Compound, Method, "ΔSr(T = 298 K, P = 1 bar) [J/(mol K)]", ZPE contribution to the enthalpy of reaction [kJ/mol]
gas-phase ligand exchange Mo(CH2CHCH2)Cp(CO)2 + SiH2Cl2 → MoCpCl(CO)2 + SiH2ClCH2CHCH2, ωB97X-D3(BJ), 45.2, -6.0
gas-phase ligand exchange Mo(CH2CHCH2)Cp(CO)2 + Si2H6 → MoHCp(CO)2 + CH2CHCH2SiH2SiH3, ωB97X-D3(BJ), 50.5, -4.5
gas-phase abstraction from SnCl4 by atomic hydrogen to form SnCl3 and HCl, ωB97X-D3(BJ), 56.6, 13.3
silyl-transfer reaction Ta(CH3)3Cl2 + Si2H6 → Ta(SiH3)(CH3)3Cl + SiH3Cl in the gas phase, ωB97X-D3(BJ), 0.2, 2.2